{"compound": "PrCuO2", "space_group": "P63/mmc", "method": "r2SCAN", "shear elastic modulus [GPa]": 27, "Young modulus [GPa]": 75}
{"compound": "rhombohedral Ge₃As₂Te₆", "space_group": "R3m, rhombohedral", "method": "rev-vdW-DF2", "E_form [eV/atom]": -0.06}
{"compound": "rhombohedral Ru₃TiTl₄O₁₄", "space_group": "R-3m, rhombohedral", "method": "r2SCAN", "computed energy gap [eV]": 0.00}
{"compound": "tetragonal PdNbTa₆Se", "space_group": "P4/nmm, tetragonal", "method": "r2SCAN+rVV10", "cell volume per atom [Å³ per atom]": 17.9}
{"compound": "Zr2Si2AsTe", "space_group": "P4mm", "method": "r2SCAN", "cell volume per atom [Å³ per atom]": 19.6}
{"compound": "orthorhombic Na₇AsS₂", "space_group": "Cmcm, orthorhombic", "method": "HSE06+D3", "computed energy gap [eV]": 1.87}
{"compound": "(001)-oriented orthorhombic Ra₂PO₂N₂H surface", "space_group": "Pnma, orthorhombic", "method": "band alignment in G0W0 (on r2SCAN's bands)", "G0W0 ionization potential of the most stable surface [eV]": 4.03, "G0W0 electron affinity [eV]": -1.03}
{"compound": "trigonal Au₂NbTi₂B₄", "space_group": "P-3, trigonal", "method": "r2SCAN, quasi-harmonic to first order", "r2SCAN-calculated average linear thermal expansivity at T = 300 K [×10⁻⁶ K⁻¹]": 8.9, "average linear thermal expansion coefficient from 300 to 1000 K calculated with r2SCAN [×10⁻⁶ K⁻¹]": 10.2, "thermodynamic Gruneisen parameter γ_th at T = 300 K from the r2SCAN meta-GGA": 2.00, "(∂P/∂T)_V at 300 K (r2SCAN) [MPa/K]": 5.19}